First-principles data

We ran r2SCAN on Y at the Al position adjacent to Li at the Al position in AlN (remark: the host may rearrange around Li_Al–Y_Al(+1)) and found that its E_bind (positive = bound) for Li_Al⁺¹ + Y_Al⁰ -> (Li_Al–Y_Al)⁺¹ is 0.42 eV.
When a neutral O vacancy in Y2O2(CN2) (P-3m1, #164) (O-rich) is calculated with r2SCAN, the formation energy of the unrelaxed defect is 7.01 eV and the change in total magnetic moment is 0.0 Bohr magnetons.